Computed values

bare W(110) as against amorphous SiO2 with 4.1 × 10¹⁴ OH/cm², initial uptake of tetraisopropoxohafnium with no inhibitor, precursor pressure of 10 Pa; transition-state theory on optB88-vdW//r2SCAN+rVV10 (no better than guessing on published processes) (remark: r2SCAN+rVV10 missed its lab check on sticking probabilities; first steps on ideal surfaces, not a film's selectivity; one patch of a glass that a learned potential made; the slab has a lower form; this approach missed its lab check on selectivity; uptake on W(110) may be too high); log10 of the uptake rate on W(110) over that on SiO2 (150 °C) 0.0; log10 of the uptake rate on W(110) over that on SiO2 (250 °C) 0.0; log10 of the uptake rate on W(110) over that on SiO2 (350 °C) 0.0